| Crystal | Space group | Method | Cell volume per atom [Å³/atom] |
|---|---|---|---|
| tetragonal Pt8Ga2As | P4/mmm, tetragonal | r2SCAN meta-GGA | 15 |